DFT results

(100) CoNiAl2 surface (space group P4/mmm), CoNi-terminated, with 2 Al beneath and, on the other side, terminated by 2 Al, with CoNi beneath; r²SCAN; mean surface energy: 2.70 J/m²; mean tensile surface stress averaged over directions: 2.5 N/m
(001) YAuAl3 surface (space group I4mm), terminated by a half layer of Y, with Al beneath and, on the other side, terminated by a half layer of Y, with Au beneath; r²SCAN; mean surface energy: 1.64 J/m²; mean tensile surface stress averaged over directions: 0.5 N/m